Calculated properties

Compound, System, Theory, Remark, Adsorption energy before reaction (negative if bound) [eV], Reaction energy (from the separated reactants to the product) [eV], "Reaction energy (from the separated reactants to the product, at the best site found) [eV]"
silicon (100) surface in the 2×1 reconstruction with one chlorine atom at each end of every dimer, "etch step (*Si)2SiCl2 + HF(g) → (*Si)SiCl2F + *SiH (HF breaking the Si-Si back bond; once the site has reacted with 1 Cl2), supercell cross-section 1.18 nm²", HSE06-D3(BJ)//r2SCAN+rVV10, not checked against measurements; includes the strain of a crowded layer, -0.14, -1.60, -1.77